- vanadium dioxide(R), +2.4% biaxial strain parallel to (001): GGA-PBEsol magnetic moment 0.3 μB/atom